DFT results

W (space group Im-3m, no. 229), atomic chlorine adsorbed on the (110) surface, surface: vicinal (5 4 -1) (no reconstruction), step-edge direction: [1-11], terrace width: 11.6 Å, coverage: 1 Cl per 8.2 Å of step by r²SCAN+rVV10 on rescaled PBEsol geometries (remark: this method missed its lab check) => step binding energy (most stable step site vs. most stable terrace site, positive if the step is favored) 0.67 eV, change in step energy per unit length on moving Cl from the terrace to the step -81 meV/Å, log₁₀(θ_step/θ_terrace) for the most favorable step and terrace sites in the dilute Boltzmann limit at 25 °C 11.2, log₁₀(θ_step/θ_terrace) for the most favorable step and terrace sites in the dilute Boltzmann limit at 200 °C 7.1, log₁₀(θ_step/θ_terrace) for the most favorable step and terrace sites in the dilute Boltzmann limit at 400 °C 5.0
Cu (space group Fm-3m, no. 225), solute element Mg at the (100)-oriented free surface, surface: vicinal (9 -1 1) (no reconstruction), step-edge direction: [011], terrace width: 11.4 Å, coverage: 1 Mg per 7.6 Å of step by RPBE on rescaled PBEsol geometries (remark: the same calculation in r2SCAN+rVV10 missed its lab check) => step binding energy (most stable step site vs. most stable terrace site, positive if the step is favored) -0.07 eV, change in step energy per unit length on moving Mg from the terrace to the step 9 meV/Å, log₁₀(θ_step/θ_terrace) for the most favorable step and terrace sites in the dilute Boltzmann limit at 25 °C -1.2, log₁₀(θ_step/θ_terrace) for the most favorable step and terrace sites in the dilute Boltzmann limit at 200 °C -0.7, log₁₀(θ_step/θ_terrace) for the most favorable step and terrace sites in the dilute Boltzmann limit at 400 °C -0.5